TiZn2Ga in No. 123
functional: HSE06
remark: without LO-TO splitting
highest optical phonon frequency at Γ: 278 cm^-1

TiNb5 in No. 65, at a pressure of 7.5 GPa
functional: MACE-MPA-0 (machine-learned potential)
remark: without LO-TO splitting
highest optical phonon frequency at Γ: 230 cm^-1